At the r2SCAN level, Sn2Pd4Ca in No. 136 shows a magnetic moment of 0.00 μB/atom.
According to r2SCAN+rVV10, Na2Zn3SnP4 in Cm has a magnetic moment of 0.00 μB/atom.
At the r2SCAN level, orthorhombic potassium magnesium chloride shows a magnetic moment of 0.00 μB/atom.
According to r2SCAN, Al3Cu2Th in No. 191 has a magnetic moment of 0.00 μB/atom.
According to r2SCAN+rVV10, PbCdSbAs in No. 9 has a magnetic moment of 0.00 μB/atom.
At the r2SCAN+rVV10 level, ZrCu2Tl2Te4 in No. 21 shows a magnetic moment of 0.00 μB/atom.
According to HSE06, keutschite (Cu2AgAsS4) has a magnetic moment of 0.00 μB/atom.
According to HSE06, Sc6LuLa17O36 in No. 1 has a magnetic moment of 0.00 μB/atom.
At the r2SCAN level, CuPd2 in No. 71 shows a magnetic moment of 0.00 μB/atom.
At the r2SCAN level, InLa2O2 in No. 139 shows a magnetic moment of 0.00 μB/atom.
At the r2SCAN level, Sr2Ti3O8 in C2/m shows a magnetic moment of 0.00 μB/atom.
According to r2SCAN+rVV10, InVTi2 in No. 63 (remark: the magnetic order is undecided) has a magnetic moment of 0.00 μB/atom.
At the r2SCAN level, rock-salt lutetium bismuthide in No. 225 shows a magnetic moment of 0.00 μB/atom.
At the r2SCAN level, Hf24ZrGe7O64 in P-42m shows a magnetic moment of 0.00 μB/atom.
According to r2SCAN+rVV10, Pb2GeTe2Se2 in P21/m has a magnetic moment of 0.00 μB/atom.
According to r2SCAN, Be7RuGe8As16 in No. 1 has a magnetic moment of 0.00 μB/atom.
According to r2SCAN, MnAu3Br6O18 in No. 2 (remark: the magnetic order is undecided) has a magnetic moment of 0.14 μB/atom.
According to r2SCAN0, Sr23Hf4VO32 in Cmmm (remark: the magnetic order is undecided) has a magnetic moment of 0.05 μB/atom.
According to r2SCAN, Sr6CdZr(BO3)6 in R-3 has a magnetic moment of 0.00 μB/atom.
According to r2SCAN, Sc2GeN in No. 194 has a magnetic moment of 0.00 μB/atom.
According to rev-vdW-DF2, IrNdBr in No. 166 (remark: 4f moments left out) has a magnetic moment of 0.00 μB/atom.
At the r2SCANh level, Mg15ZnS16 in Im-3m shows a magnetic moment of 0.00 μB/atom.
At the r2SCAN level, ZnPd4Si in No. 62 shows a magnetic moment of 0.00 μB/atom.
At the HSE06 level, LaVO4 (lanthanum vanadate) in No. 88 shows a magnetic moment of 0.00 μB/atom.